Simulation summary

According to DD-PBE0 on HSE06 geometries, B incorporated on the C sublattice adjacent to O incorporated on the C sublattice in 4H-SiC (space group P6₃mc) (4H crystal, complex on hexagonal (h) and cubic (k) carbon sites, Q = 0, electron spin 1/2, roughly Cs geometry) has a spin population summed over all B atoms of 0.01 electrons, a spin population summed over all C atoms of 0.20 electrons, a spin population summed over all O atoms of 0.11 electrons and a spin population summed over all Si atoms of 0.69 electrons.